Calculations on the (100) surface of Ag3Sn2Ge3P6 [I-43m] (ending in half a plane of Ge over 2 Sn) with DFT-r2SCAN yield a work function of 4.76 eV.